Computed values

amorphous InGaZnO4 of low density (5.24 g/cm³), O atom (bonded to 2 In and 1 Ga at 1.85 to 2.13 Å) (the lower in coupling of 2 such), defect-free, quenched sample 8
functional: LAK on r2SCAN geometries
remark: such values missed their lab check; a learned potential made the glass
oxygen-17 quadrupolar coupling C_Q: 2.86 MHz